## OH⁻-induced splitting of Cd(OH)(H<sub>2</sub>O)<sub>2</sub>-SeH (CdSe model cluster) at its Cd–Se bond under aqueous conditions, hydrolysis reaction, 3 additional explicit waters, etchant concentration 1 mol/L
ωB97M-V/C-PCM//B3LYP-D4 results
remark: this method missed its lab check; includes the metal's uptake of water; the metal may hold too few waters
Gibbs energy of the reactant complex relative to the separated reactants (25 °C): -47.6 kJ/mol
Gibbs energy of the transition state relative to the separated reactants (Cd-Se breaks, 25 °C): 24.4 kJ/mol
Gibbs energy of the product complex relative to the separated reactants (25 °C): 14.0 kJ/mol

## ZrSiO<sub>4</sub> (zirconium(IV) silicate) [I4<sub>1</sub>/amd], Si-site P paired with Si-site Al, charge +1, spin 1/2, about Cs symmetry, nucleus: Si with 4 O at 1.62 to 1.63 Å, 3.54 Å from the atom with the most spin, mean of 2 alike
HSE06 results
net spin on the atom (in its Voronoi cell): 0.000 electrons

## gaseous TeH(CF3), name: hydrido(trifluoromethyl)tellurium
binary-encounter-Bethe (BEB) theory on G0W0 levels//ωB97X-D3(BJ) results
remark: this method missed its lab check
peak total electron-impact ionization cross section: 9.96 Å²

## cubic aluminum monophosphide, Al-site Sc, growth conditions chosen to minimise the dopant's formation energy, chemical potentials of -3.39 eV (Sc) and -1.49 eV (Al) referenced to the elements
r2SCAN with HSE06 band edges results
remark: not checked against measurements
formation energy with Fermi level at valence band top (charge 0): 1.59 eV
formation energy with Fermi level in mid gap: 1.59 eV

## 4H-carborundum, C-site Li, 4H, C k site, +1 charge state, off-center Li, resembling a vacancy–interstitial pair, free-carrier scattering neglected, defect concentration 1×10²⁰ cm⁻³, 300 K, RTA
r2SCAN + T-matrix and Boltzmann transport results
remark: this method missed its lab check on dopants that give free carriers; the defect's scattering is probably a little low
phonon frequency (below which 50% of the heat is carried): 2.4 THz
phonon mean free path (below which 50% of the heat is carried): 2000 nm

## clean p(2×2)-reconstructed Si<sub>0.5</sub>Ge<sub>0.5</sub>(100) surface with asymmetric dimers, C atom (in C2H6N; bonded to 3 H and N; one of 2 alike) of reacted Sn(NMe2)4 (split into C6H18N3Sn (on Ge and Si) and C2H6N (on Si)), at a coverage of 0.82/nm²
PBEsol ΔSCF on r2SCAN+rVV10 geometries results
remark: its lab check passed, but had no case like this; one random arrangement of the alloy; other products may be lower
core-level C 1s binding energy (from the vacuum level of the adsorbate-free surface, calibrated to one measured line): 290.27 eV

## adsorbate-free α-Al<sub>2</sub>O<sub>3</sub>(0001), reaction AlCl3(THF)* + 3 H* (on O) → Al vacancy holding 3 H + AlCl3(THF)(g) at a top Al atom (originally bonded to 3 O), surface unit cell of 1.37 nm²
ωB97M-V//r2SCAN+rVV10 results
remark: not checked against measurements; a state may be metastable
desorption energy of the etch product: 2.69 eV

## CHCHCHC* → CHCHC* + CH* on the Al/Cu-terminated θ-CuAl<sub>2</sub>(101) surface
rev-vdW-DF2 results
remark: not checked against measurements
reaction energy (each species adsorbed separately): 0.32 eV

## fully Cl-covered Si(111) (one terminal Cl per top Si), surface Si atom (bonded to 3 Si, and to F of the adsorbate; 5.4 Å below the adsorbate-free surface's top heavy atom) beside reacted F2 (split into 2 × F (on Si)), at a coverage of 0.87/nm²
r2SCAN+rVV10 results
remark: other products may be lower
shortest bond length Si-Si: 2.33 Å
longest bond length Si-Si: 2.34 Å
bond length Si-F (to the adsorbate): 1.64 Å

## clean AlN(000-1)-2×2 with Al adatoms, reaction AlCl3(g) → AlCl2* + Cl* (dissociative adsorption; AlCl2 goes to the N rest atom and Cl to the Al adatom) at an adatom and the nearest rest atom (bare Al and bare N), 1.00 nm² cell
r2SCAN+rVV10 results
remark: so low a frequency is only rough
lower bound on the transition state's imaginary frequency: 147 cm-1

## the reaction MoBr4* → MoBr3* + Br* on Si-terminated Mo3Si(110) precovered with 7.4 CH3 per nm², 1.35 nm² cell
r2SCAN+rVV10//rev-vdW-DF2 results
remark: the same calculation in rev-vdW-DF2 missed its lab check on clean surfaces' barriers; the layer has a lower arrangement that the search missed; the barrier may be far too high, as the top wasn't joined to the reactant; no saddle, as the path falls straight to the products
energy of the proposed path's top above the adsorbed reactant: 0.71 eV

## wurtzite Al0.67Sc0.33N with P on 2.08% of the anion sites, stress-free, one quasi-random Al32Sc16PN47 cell, lowest unconstrained path found for polarization reversal in 48 formula units
r²SCAN results
remark: not checked against measurements
switching barrier: 56.2 meV per formula unit

## non-crystalline Ga-Zn oxide of metal composition Ga:Zn = 1:1, O atom (neighbours Ga at 1.83 Å (which has 4 O), Ga at 1.83 Å (4 O), Zn at 1.95 Å (4 O)), quenched structure 5, no defects, broadening of 1 eV, energy axis shifted so the ZnO peak matches experiment
r2SCAN with a full core hole results
remark: not checked against measurements; a learned potential made the glass
peak cross-section of the O K-edge absorption (1st of 2 peaks): 1.47 Mb
peak cross-section of the O K-edge absorption (2nd of 2 peaks): 0.38 Mb

## amorphous In-Ga-Zn oxide (In:Ga:Zn = 1:4:1), O atom (bonded to 3 Ga; 3.73 Å from the defect) at interstitial H (charge -1; as a hydroxyl; nearest metals Ga at 2.3 Å, Ga at 2.5 Å, Ga at 2.5 Å, Ga at 2.9 Å and In at 3.3 Å)
HSE06 on r2SCAN geometries results
remark: such values missed their lab check; a learned potential made the glass; metals trap two of the electrons, and in HSE06 such forms are almost never as stable as charge +1; includes a lasting rearrangement of the glass
quadrupole coupling C_Q of ¹⁷O: 5.57 MHz

## amorphous InGaZnO4 with 6.9 OH per nm², band of the bend of OH bonded to Ga and Mo (the higher in wavenumber of 2 such; one mode per cell) at the reacting site after the step O-H* + MoO2Cl2 → O-MoO2Cl* + HCl, 1.2 nm² cell
PBEsol results
remark: not checked against measurements; one small patch, and a learned potential made the glass; the product may have lower forms
infrared intensity (per cell, field normal to the surface): 10 km/mol

## ordered Hf<sub>0.5</sub>Zr<sub>0.5</sub>O<sub>2</sub> [Pc], Zr-site Y paired with O-site F, polar orthorhombic phase, Hf and Zr in alternate (001) planes, charge -1, spin 1/2, on the O site with 1 Hf and 2 Zr at a mean 2.11 Å, about C1 symmetry, nucleus: Hf with 7 O at 2.05 to 2.25 Å, 3.24 Å from the atom with the most spin
DD-PBE0 on HSE06 geometries results
remark: hardly checked against measurements for such a metal; this charge is never the stable one; the isotropic part lacks core polarization
isotropic ¹⁷⁷Hf hyperfine coupling a: -7.52 MHz
axial ¹⁷⁷Hf hyperfine coupling b (A∥ = a + 2b): 2.55 MHz